Simulation summary

- Co at the Σ13 symmetric tilt grain boundary of fcc Cu with boundary plane (320) and tilt axis [001], ground-state solute position, one solute per 0.69 nm² of boundary: r2SCAN shortest Co-Cu distance from the solute 2.64 Å, Q$_{Bader}$(Co solute) 0.26 e, magnetic moment of the Co solute (Hirshfeld) 1.94 Bohr magnetons, Voronoi polyhedral volume of the Co solute atom 13.5 Å3
- Co at the Cu(111)/TaN(0001) coincidence interface with Ta-terminated WC-type TaN, site of lowest segregation energy, one solute atom per 0.66 nm², near-coincidence match of 4:3 surface cells, in-plane rotation 30°, misfit accommodated by straining TaN -0.6% and -0.6%: r2SCAN (remark: an idealized interface, with no sites tried inside the TaN) shortest Co-Cu distance from the solute 2.35 Å, shortest Co-Ta distance from the solute 2.46 Å, Q$_{Bader}$(Co solute) -0.12 e, magnetic moment of the Co solute (Hirshfeld) 1.61 Bohr magnetons, Voronoi polyhedral volume of the Co solute atom 12.6 Å3
- Co at the coincidence interface of Cu(111) with bcc Ta(110), most stable site, one solute atom per 0.78 nm², matched at 14:10 surface cells, rotated by 10.2°, Ta strained by 3.1% and -2.7%: r2SCAN (remark: an idealized interface, with no sites tried inside the Ta) shortest Co-Cu distance from the solute 2.41 Å, shortest Co-Ta distance from the solute 2.56 Å, Q$_{Bader}$(Co solute) -0.14 e, magnetic moment of the Co solute (Hirshfeld) 1.64 Bohr magnetons, Voronoi polyhedral volume of the Co solute atom 12.7 Å3
- Co segregant at the Ti-terminated Cu(111)/TiN(111) coincidence interface, site of lowest segregation energy, one solute atom per 0.66 nm², near-coincidence match of 4:3 surface cells, in-plane rotation 30°, misfit accommodated by straining TiN -2.4% and -2.4%: r2SCAN (remark: an idealized interface, with no sites tried inside the TiN) shortest Co-Cu distance from the solute 2.40 Å, shortest Co-Ti distance from the solute 2.41 Å, Q$_{Bader}$(Co solute) -0.20 e, magnetic moment of the Co solute (Hirshfeld) 1.67 Bohr magnetons, Voronoi polyhedral volume of the Co solute atom 12.4 Å3